crystal  symmetry  case  theory  remark  result
Sr3CaS4  P4/mmm  -  DFT-r2SCAN  doubtful  electron band mass 0.42 m₀
Cu4ZnHgGe2Se6Te2  Amm2  -  PET-OMat-S (machine-learned potential)  -  E_form -0.24 eV atom⁻¹
Pd4NiIn5  P4/mmm  -  r2SCAN+rVV10  -  E_form -0.49 eV atom⁻¹
HfNb2V3N6  P3m1  neutral vacant Hf site (Va_Hf), 48-atom supercell, elemental reference states  r2SCAN+SOC  -  ΔEf 1.22 eV
KBaBi(11-20)  P63/mmc  12.1 Å thin film  GW (G0W0 from r2SCAN)  -  calculated electronic band gap 0.62 eV
skippenite (Bi2Se2Te)  R-3m  Hf on the Bi site (Hf_Bi), 1-in-14 replacement  r2SCAN+rVV10  -  cell length a 4.258 Å; cell length c 29.37 Å; mean dopant–neighbour distance over the 6 closest atoms 2.815 Å; change in average atomic volume -0.446 %
BiSbSeTe2  -  Sn on the Sb site (Sn_Sb) in a sheet, 1-in-7 replacement  WC  -  net μ_spin per cell 0.929 μ_B; maximum local spin moment 0.108 μ_B
Y3BiTe2  C2/m  -  DFT-r2SCAN  -  mean density of states in a window of roughly ±0.4 eV centred on EF 0.452 states/eV per atom